Q: What does DFT (PBEsol) give for Co5Pt2Pd [R3m] (spins alternating (11-20) planes)?
A: The calculated E_gap is 0.0 eV.

Q: What does WC give for Cs2PoI6 [Fm-3m]?
A: The calculated lowest direct bandgap is 1.790 eV.

Task: estimate the r2SCAN meta-GGA result for BeNa2SiTeSe3 [P1].
Answer: hole conductivity effective mass (directional harmonic mean) 0.535 mₑ

Q: What does HSE06 hybrid DFT give for TiW5Al2 [P-4m2]?
A: The second-order elastic constant C33 is 472.7 GPa, the second-order elastic constant C44 is 103.5 GPa, the Hill-averaged Poisson ratio is 0.276, the polycrystalline longitudinal sound velocity is 5.501 km s⁻¹, the transverse sound velocity vt of the polycrystalline aggregate is 3.061 km s⁻¹ and the ΘD (elastic) is 408.6 K.

Q: What does r2SCAN meta-GGA give for In3Ga4SbAs6 [Cm] (-1% biaxial strain in the (001) plane)?
A: The E(ε) − E(0) is 2.265 meV/atom and the mean in-plane stress (negative in compression) is -1.355 GPa.

Task: estimate the HSE06 hybrid DFT result for Ga2ScAlO6 [C2/m] (on the lattice of Lu2ScAlO6).
Answer: calculated E_gap 2.5 eV

Q: What does PBEsol+SOC give for SmCo3B2 [P6/mmm] (-3.6% uniaxial strain along [0001], other dimensions held)?
A: The density of electronic states g(E) within roughly 0.2 eV on either side of the Fermi level is 1.749 states/eV per atom, the largest single-site spin moment (m_max) is 5.213 Bohr magnetons and the largest single-atom μ_orb (magnitude) is 2.182 Bohr magnetons.

Task: estimate the HSE06+D3 result for CIF3 [Cmc21] (+1.5% biaxial strain in the (010) plane, other dimensions held).
Answer: calculated E_gap 4.8 eV